Calculated properties

## Cs₃GaO₃ in #12
r2SCAN results
number of electrons in occupied 2p states per O atom: 5.2
centre of gravity of the occupied O 2p states with respect to the top of the valence band: -0.94 eV

## Li4CuMn3(PO4)4 in Pm
r2SCAN+U results
mean atomic spin moment of copper including its induced spin density: 1 Bohr magnetons

## La5Y3Sb8 in R-3m
r2SCAN+rVV10 results
remark: metallic, and in good metals electrons carry most of the heat
bulk/shear modulus ratio: 1.69
v_l: 4.18 km/s
sound velocity v_T (shear mode): 2.40 km/s
v_m: 2.67 km/s
Debye temp.: 248 K
κ_L,min: 0.49 W m-1 K-1

## BaPdP₂ in #38
r2SCAN+rVV10 results
ε_2 at 3 eV excluding the intraband (Drude) term: 5.3
ε_2 at 5 eV excluding the intraband (Drude) term: 6.5

## ScAg₇ in #225
r2SCAN results
cell volume per atom: 18 Å³/atom

## Pt₉In₂Al in #123
r2SCAN results
ε_2 at 3 eV excluding the intraband (Drude) term: 14
ε_2 at 5 eV excluding the intraband (Drude) term: 7.0

## SrCa₂Pd₆PtB₂ in #166
r2SCAN results
ΔH_f: -0.7 eV per atom

## CsNaLiBr₃ in #63
r2SCAN+rVV10 results
hole mass along the b-axis: 4.8 m_e
hole effective mass along the a axis: 4.8 m_e
hole eff. mass (c direction): 6.7 m_e